crystal & symmetry & case & functional & remark & density of states within about 0.2 eV of the Fermi level [states/eV per atom] \\
\hline
Ga2At3 & I41/amd & +1.5% biaxial strain in the (110) plane & DFT-r2SCAN & doubtful & 0.133 \\